crystal	symmetry	case	method	remark	result	observed
InGa2P3	I-4m2, no. 119	neutral interstitial oxygen atom (O_i), calculated in a cell of 30 atoms	PBE0@PBE	-	computed maximum gap around the Fermi energy 2.588 eV; computed energy gap between occupied and unoccupied states 2.588 eV	-
PdNi (10-10) surface	R-3m, no. 166	slab thickness = 4.6 Å	PBEsol	-	density of states within about 0.2 eV of the Fermi energy 1.675 states/eV per atom; DOS spin polarization near E_F -76.25 %; largest atomic spin magnetic moment 0.965 Bohr magnetons	-
Ga5As4Sb (11-20) surface	R3m, no. 160	slab thickness = 4.1 Å	PBEsol	-	computed smallest direct gap 1.724 eV	-
R8 germanium	R-3, no. 148	tin substitutional (SnGe) (site 1 of 2), dopant: Sn, 3.12%	RPBE	-	density of states within about 0.4 eV of the Fermi energy 0.152 states/eV per atom	-
beta-Sn	I41/amd	(110) surface, 6.3 Å film	PBE	-	surface formation energy 0.58 J m⁻²	Sn (I41/amd): mean surface energy = 0.68 J/m² (at the melting point)
CoPd (10-10) surface	P-3m1, no. 164	slab thickness = 9.1 Å	LDA	-	magnetic moment per atom 1.03 μB/atom	-
Ga2AlN3	Imm2, no. 44	-	PET-OMat-S (machine-learned potential)	-	enthalpy of formation -0.83 eV per atom	-
BaSrHf2O6	Cmmm, no. 65	neutral interstitial strontium (Sr_i), calculated in a cell of 30 atoms	PBE	doubtful	cell spin magnetic moment 0.222 Bohr magnetons; largest atomic spin magnetic moment 0.035 Bohr magnetons	-
SiWO4	Cmmm, no. 65	-	r2SCAN	-	volume per atom 9.3 Å3/atom	-
Ti2NbN3	I4/mmm	(001) surface, 6.5 Å film	PBE	-	mean nearest-neighbor separation 2.093 Å; film thickness t from the outermost nuclear positions 4.509 Å; shortest interatomic distance 2.018 Å	-
wurtzite CdSe	P63mc	Bi substituting for Se, 1 in 18	rSCAN	-	cell spin magnetic moment 1 Bohr magnetons; largest atomic spin magnetic moment 0.273 Bohr magnetons	-
W2NiCuAl4	P4/mmm, no. 123	-	PBEsol	-	density of states within about 0.4 eV of the Fermi energy 0.744 states/eV per atom	-